Q: What does PBEsol + Kubo-Greenwood give for randomly distributed substitutional I on Ir sites in Ir (Fm-3m) (5.8 per 100 lattice sites, atoms at rest, averaged over directions)?
A: The ρ_res is 30.0 uOhm cm and the ρ_res/c (c = defect concentration) is 5.2 μΩ cm per % of sites.

Task: estimate the DFT (r2SCAN) result for Sc on Hf's site next to Si on Hf's site in HfO2 (Pca21) (charge -1, C1 symmetry, local vibrational mode: the highest of 2) (remark: the structure may be metastable in r2SCAN).
Answer: proportion of the vibrational mode's kinetic energy carried by an O neighbour 1.67 Å away from the Si of the defect (greater share of 2 such neighbours) 0.41, fractional contribution of the defect's silicon atom to the kinetic energy of the mode 0.31 and mode kinetic energy fraction on O at 1.67 Å from the defect Si atom (lower value of 2 such neighbors) 0.14